Computed values

| formula | symmetry | case | functional | result |
|---|---|---|---|---|
| monoclinic ordered Sn$_{0.5}$Ge$_{0.5}$ | Cm, no. 8 | ε$_{biax}$ = +1% in the (001) plane | GGA-PBE | longest distance from Ge to its first shell of neighbours 3.296 Å; strain normal to the (001) plane -0.929 % |
| monoclinic ordered Ge$_{0.25}$Si$_{0.75}$O$_2$ | C2, no. 5 | -0.5% [010] uniaxial strain | GGA-PBEsol | longest distance from Ge to its first shell of neighbours 1.743 Å; mean transverse strain 0.006 % |
| orthorhombic ZrVSiGe | Pmm2, no. 25 | ε$_{biax}$ = -2.4% in the (001) plane | GGA-PBEsol | longest distance from Ge to its first shell of neighbours 2.846 Å; strain normal to the (001) plane 3.694 % |
| orthorhombic Pt$_5$NiGe$_3$Si | Amm2, no. 38 | -2% [100] uniaxial strain | GGA-PBEsol | longest distance from Ge to its first shell of neighbours 2.637 Å; mean transverse strain 0.904 % |
| orthorhombic ordered GeTe$_{0.5}$Se$_{0.5}$ | Pmc2$_1$, no. 26 | ε$_{biax}$ = -1.2% in the (001) plane | rVV10 | longest distance from Ge to its first shell of neighbours 2.866 Å; strain normal to the (001) plane 1.062 % |
| monoclinic VW$_3$Ge$_2$Si$_6$ | Cm, no. 8 | ε$_{biax}$ = +2% in the (100) plane | GGA-PBEsol | longest distance from Ge to its first shell of neighbours 2.736 Å; strain normal to the (100) plane -0.743 % |
| Sn3Ge3N8 | Pm | -1% biaxial strain in the (001) plane | GGA-PBEsol | longest distance from Ge to its first shell of neighbours 1.898 Å; strain normal to the (001) plane 0.777 % |
| B31 RhGe | - | +1.6% [100] uniaxial strain | r2SCAN meta-GGA | longest distance from Ge to its first shell of neighbours 2.872 Å; mean transverse strain -0.695 % |